Calculated properties

Q: What does PBEsol on r²SCAN+rVV10 geometries give for a (001) superlattice of perovskite SrTiO3 and SrZrO3 (1 and 1 cation planes in turn, stress-free, space group Pc, pseudocubic axes a ≤ b) (remark: not checked against measurements)?
A: The site-averaged aa component of the Zr Born effective charge tensor is 6.01 e, the mean Zr BEC along b is 6.01 e, the mean zirconium Born dynamical charge along c is 6.48 e, the site-averaged aa component of the O Born effective charge tensor is -2.84 e, the mean O BEC along b is -2.84 e and the mean oxygen Born dynamical charge along c is -2.98 e.